Task: estimate the r2SCAN + T-matrix result for Mo on Si's site in 4H-SiC [P63mc] (4H polytype, quasi-cubic (k) Si site, charge +2) (remark: not checked against measurements; the defect's scattering is probably a little low; a weak resonance can come from the cell's size).
Answer: phonon-scattering resonance frequency f_res 4.8 THz